MgNiSc2 in P4/mmm, no. 123
functional: HSE03+SOC
density of states within about 0.2 eV of the Fermi level: 0.611 states/eV per atom
mean Fermi velocity: 5.030 10⁵ m/s

Ba2MgP2 in Cmc2_1, no. 36
functional: r2SCAN meta-GGA
volume: 30.6 Å³ per atom

ordered PtS0.75Se1.25 in P3m1, no. 156, (0001)-plane biaxial strain: +2%
functional: rVV10
lowest optical phonon at the zone centre (negative if imaginary): 26.29 cm⁻¹

cubic rubidium magnesium chloride, (110)-plane biaxial strain: -1%
functional: HSE06 hybrid DFT
remark: without LO-TO splitting
highest zone-center phonon frequency: 272 cm⁻¹

CaGa2Se4 (calcium selenogallate) in I422, no. 97
functional: DFT (PBEsol)
elastic constant C13: 19.06 GPa
elastic constant C33: 107.5 GPa
elastic constant C44: 23.57 GPa
Poisson's ratio (Hill average): 0.259
longitudinal speed of sound in a polycrystal: 3.694 km/s
transverse speed of sound in a polycrystal: 2.106 km/s

SrAg2PbCl6 in R-3, +1.5% uniaxial strain along [1-100], other dimensions held
functional: MN12-SX
remark: doubtful: the k-points may have missed a band edge, or a crossing of bands
calculated band gap: 4.60 eV

CuHfHgNaSSe3 in P1, no. 1
functional: DFT (PBEsol)
lowest optical phonon at the zone centre (negative if imaginary): 31.18 cm⁻¹

ordered Ga0.25Al0.75N in C2/m, no. 12, external pressure of 12 GPa
functional: r2SCAN meta-GGA
lattice constant a: 9.450 Å
lattice constant b: 2.849 Å
lattice constant c: 4.936 Å
density: 5.246 g/cm³
mean distance to the nearest neighbour: 1.998 Å
shortest distance from Ga to its first shell of neighbours: 2.043 Å